P63/mmc Ti3Al (0001)/R-3 CrI3 (0001)
functional: r2SCAN+rVV10
minimum interfacial distance: 2.78 Å
interface dipole potential step ΔV: -1.05 eV